Simulation summary

- AsCo2Cu2Sb (P4mm), neutral vacant arsenic site (Va_As), 24-atom simulation cell: GGA-PBE average outward displacement of the defect's nearest neighbors -0.046 angstrom, largest displacement magnitude among host-lattice atoms 0.209 angstrom